Simulation summary

La2BiSbO8 (C2) | SevenNet-0+D3(BJ) (machine-learned potential) | bulk modulus K 118 GPa